Computed values

| Compound | Symmetry | Method | Remark | Enthalpy of formation [eV per atom] |
|---|---|---|---|---|
| Ti5C2N3 | R-3m, rhombohedral | PBE | doubtful: it includes the strain energy of another functional's geometry | -1.42 |